With PBEsol on HSE06 geometries, we obtain for Cu on Zn's site next to a vacancy of Zn in wurtzite ZnO (P63mc) (charge -2, spin 1/2, about Cs symmetry, nucleus: Cu with 4 O at 1.82 to 2.08 Å, part of the defect and with the most spin) (remark: transition-metal guests' couplings missed their lab check; much of the isotropic part may be the PAW potential's error; the orbital term is left out, and may be large) an isotropic ⁶³Cu hyperfine coupling a of 92.1 MHz.
Calculations on a copper dopant on a hafnium site in ordered Hf0.5Zr0.5O2 (No. 7) (polar orthorhombic phase, Hf and Zr in alternate (001) planes, charge +1, spin 2, about C1 symmetry, nucleus: Cu with 6 O at 1.94 to 2.22 Å, part of the defect and with the most spin) with HSE (remark: transition-metal guests' couplings missed their lab check; this charge is never the stable one; a lower, rearranged state exists; much of the isotropic part may be the PAW potential's error; the orbital term is left out, and may be large) yield an isotropic ⁶³Cu hyperfine coupling a of -169 MHz.